{"formula": "a-SiO2 slab with 4.1 surface OH per nm²", "case": "reaction [C4H10O3P]* + Mo(cht)(CO)3 → [C4H10O3P]Mo(cht)(CO)2* + CO (Mo(cht)(CO)3 = tricarbonyl(cycloheptatriene)molybdenum) at a full inhibitor layer of butylphosphonic acid (bound by BuPO3H2 + OH* → PC4H10O3* + H2O; 3.4 per nm²), less one molecule per cell,, 1.45 nm² cell", "xc": "ωB97M-V//r²SCAN+rVV10", "remark": "not checked against measurements; an unconfirmed saddle; one patch of a glass that a learned potential made; the slab has a lower form", "ETS − E(separated reactants) [eV]": 0.50, "activation barrier relative to the adsorbed state [eV]": 1.28}